Computed values

We ran r2SCAN+rVV10, from the Fermi surface on YTiSi [P4/nmm] and found that its mean plasma energy ħω_p is 2.86 eV.
We ran r2SCAN, from the Fermi surface on Hf14Zr2C9 [R-3m] and found that its mean plasma energy ħω_p is 1.95 eV.
We ran r2SCAN, from the Fermi surface on NbCd4 [I4/mmm] and found that its mean plasma energy ħω_p is 5.22 eV.
We ran r2SCAN+rVV10, from the Fermi surface on Bi3O4F2 [P42/mnm] and found that its mean plasma energy ħω_p is 1.70 eV.